Computed values

Within r2SCAN+rVV10, a shorted capacitor of polar (Pca21) ZrO2 (111) between Ru(0001) electrodes (6 cation planes thick, hcp Ru strained to fit the film, abrupt single-domain model, polarization counted from cubic fluorite, with 1/2 H added for each outermost cation at its top interface, polarized toward the top interface, planes counted from the interface that the polarization points away from) (remark: not checked against measurements) is found to have a PDOS of cation plane 1 at the Fermi level of 0.087 per eV per cation, a PDOS of cation plane 2 at the Fermi level of 0.0047 per eV per cation, a PDOS of cation plane 3 at the Fermi level of 0.00026 per eV per cation, a PDOS of cation plane 4 at the Fermi level of 0.00019 per eV per cation, a PDOS of cation plane 5 at the Fermi level of 0.0041 per eV per cation and a PDOS of cation plane 6 at the Fermi level of 0.074 per eV per cation.
Within r2SCAN+rVV10, a polar Pca2_1 ZrO<sub>2</sub>(001) slab between the N faces of two HfN(111) electrodes shorted together (8 cation planes thick, rock-salt HfN strained to fit the film, abrupt single-domain model, polarization counted from cubic fluorite, planes counted from the interface that the polarization points away from) (remark: not checked against measurements; an electrode reconstructed) is found to have a PDOS of cation plane 1 at the Fermi level of 9.8e-05 per eV per cation, a PDOS of cation plane 2 at the Fermi level of 5.9e-06 per eV per cation, a PDOS of cation plane 3 at the Fermi level of 4.6e-07 per eV per cation, a PDOS of cation plane 4 at the Fermi level of 2.8e-07 per eV per cation, a PDOS of cation plane 5 at the Fermi level of 3.2e-06 per eV per cation and a PDOS of cation plane 6 at the Fermi level of 3.9e-05 per eV per cation.
Within r2SCAN+rVV10, a shorted MIM capacitor with a wurtzite Al<sub>0.67</sub>Sc<sub>0.33</sub>N(0001) dielectric and Pt(111) electrodes (8 cation planes thick, ordered alloy with zigzag chains of the rarer cation, fcc Pt strained to fit the film, single domain, with In in place of all the outermost cations at its top interface, polarized away from the top interface, planes counted from the interface that the polarization points away from) (remark: not checked against measurements; an interface reacted) is found to have a PDOS of cation plane 1 at the Fermi level of 0.18 per eV per cation, a PDOS of cation plane 2 at the Fermi level of 0.013 per eV per cation, a PDOS of cation plane 3 at the Fermi level of 0.0037 per eV per cation, a PDOS of cation plane 4 at the Fermi level of 0.00065 per eV per cation, a PDOS of cation plane 5 at the Fermi level of 0.00058 per eV per cation and a PDOS of cation plane 6 at the Fermi level of 0.00098 per eV per cation.
Within r2SCAN+rVV10, ferroelectric orthorhombic (Pca2_1) Hf<sub>0.5</sub>Zr<sub>0.5</sub>O<sub>2</sub>(111) sandwiched between short-circuited Ir(111) electrodes (6 cation planes thick, ordered alloy, fcc Ir strained to fit the film, abrupt single-domain model, polarization counted from cubic fluorite, polarized from bottom to top, with one O vacancy just under cation plane 6 from the bottom (by its place in the cubic fluorite), on a site that is fourfold in the bulk, one per 45 Å², neutral cell, planes counted from the interface that the polarization points away from) (remark: not checked against measurements) is found to have a PDOS of cation plane 1 at the Fermi level of 0.058 per eV per cation, a PDOS of cation plane 2 at the Fermi level of 0.0036 per eV per cation, a PDOS of cation plane 3 at the Fermi level of 0.00022 per eV per cation, a PDOS of cation plane 4 at the Fermi level of 0.00024 per eV per cation, a PDOS of cation plane 5 at the Fermi level of 0.0048 per eV per cation and a PDOS of cation plane 6 at the Fermi level of 0.089 per eV per cation.